Simulation summary

Calculations on Si on Zr's site next to Ta on Zr's site in monoclinic ZrO2 (P21/c) (charge 0, spin 1/2, about C1 symmetry, nucleus: O with 3 Zr at 2.07 to 2.17 Å, 2.8 Å from the atom with the most spin) with r2SCAN on HSE06 geometries (remark: this charge is never the stable one) yield a ¹⁷O NQCC of -0.96 MHz and a site spin magnetisation (Voronoi-cell integration) of 0.033 electrons.